DFT results

1. K2SbTe3 [No. 129]: r2SCAN+rVV10 net magnetic moment μ 0.00 μ_B/atom
2. W2O9B2 [No. 7]: r2SCAN E_form -2.35 eV per atom
3. SrGa2H2 [P-3m1]: r2SCAN mass density 4.86 g/cm^3, energy above the lowest-energy combination of other phases -74 meV per atom, cohesive energy of the solid 2.94 eV per atom, N(EF) 0.03 per eV per atom
4. HfZrTc2 [Fm-3m]: isotropic Eliashberg theory in r2SCAN isotropic Migdal–Eliashberg critical temperature 0.3 K
5. Al3ZnSb4 [No. 215]: PBEsol, at 300 K with vibrations PBEsol volume at 300 K including vibrational effects 28.84 Å3/atom
6. Mg2GeO4 [No. 74], temperature: 300, bands: hse06, carriers: electrons, doping: 19: strained cells' levels (r2SCAN, without spin-orbit coupling) CBM deformation potential E_def 5.3 eV
7. Hg2GeF6 [P-1]: r2SCAN static dielectric constant used in the polaron calculation 8.1
8. BaCuSeF [P4/nmm]: HSE06 net magnetic moment μ 0.00 μ_B/atom